Computed values

BaYbIr2N2 (space group P-4m2) / DFT-r2SCAN / site moments (Yb) 0.43 μB
ordered Cs1.5Rb0.5MnCl4 (space group P-3m1, trigonal) / r²SCAN+U+rVV10 / energy above hull 82 meV/atom / density 2.98 g/cm³
Ca2 Fe1 Rh1 Sn4 (space group Amm2, orthorhombic) / DFT-r2SCAN / states at the Fermi level per eV per atom of its element (Ca 3d) 0.23 / states at the Fermi level per eV per atom of its element (Fe 3d) 0.54 / states at the Fermi level per eV per atom of its element (Rh 4d) 0.36 / states at the Fermi level per eV per atom of its element (Sn 5s) 0.047 / states at the Fermi level per eV per atom of its element (Sn 5p) 0.27
La2 Pt1 Te1 (space group P63/mmc, hexagonal) / r²SCAN+rVV10 / states at Fermi level with spin-orbit coupling 0.29 per eV per atom
Fe3 O24 P6 Te1 V2 (space group P1, triclinic) / DFT-HSE06 / sizes of the largest moments within atomic spheres (Fe) 4.05 μB / sizes of the largest moments within atomic spheres (V) 2.17 μB
La2Al2GeS8 (space group Cmc21) / DFT-r2SCAN / nearest neighbours (Ge–S) 2.19 Å / nearest neighbours (Al–S) 2.21 Å / nearest neighbours (La–S) 2.94 Å
C13H12N2O4 (space group P21) / r²SCAN+rVV10 / energy above hull 267 meV/atom / cohesive energy 5.04 eV/atom / density 1.54 g/cm³
Cl5 Rb2 S1 Ta1 (space group I4mm, tetragonal) / DFT-HSE06 / theoretical band gap 3.3 eV
Ga3 Hf1 Sc1 (space group Cmcm, orthorhombic) / DFT-r2SCAN / elastic constant (C44) 67.5 GPa / elastic constant (C55) 100 GPa / elastic constant (C66) 76.9 GPa
La2MnNi9 (space group Cmmm) / DFT-r2SCAN / resistivity times mean free path along worst axis 17.3 ×10⁻¹⁶ Ω m² / spin polarisation of current 27 %
Nb4BC2 (space group Cmcm) / DFT-r2SCAN / resistivity times mean free path along worst axis 26.5 ×10⁻¹⁶ Ω m²
Bi3 Pd3 Sr2 (space group Immm, orthorhombic) / r²SCAN+rVV10 / plasma frequency 3.36 eV / rms Fermi velocity 5.97 ×10⁵ m/s / resistivity times mean free path 28.9 ×10⁻¹⁶ Ω m² / lowest plasma frequency 2.92 eV / highest plasma frequency 3.67 eV / resistivity times mean free path along best axis 23.7 ×10⁻¹⁶ Ω m²
ordered CaGa0.75Al0.25 (space group Pmm2, orthorhombic) / DFT-r2SCAN / interband ε2 (3 eV) 8.4 / interband ε2 (5 eV) 5.6
Ni(NO3)2 (space group Pa-3) / r²SCAN+U / nearest neighbours (N–O) 1.25 Å / nearest neighbours (Ni–O) 2.07 Å
Sb2AsP (space group Cm) / DFT-HSE06 / theoretical band gap 0.4 eV
Pb3V2O8 (space group R-3m) / DFT-r2SCAN / field gradient Vzz (V) -0.55 ×10²¹ V/m² / field gradient's asymmetry (V) 0.00 / quadrupole coupling size (V) 0.693 MHz / highest NQR line (V) 0.149 MHz